Calculated properties

r2SCANh gives RbBa2Ta3O10 [P4/mmm, No. 123] a net magnetization of 0.00 Bohr magnetons per atom.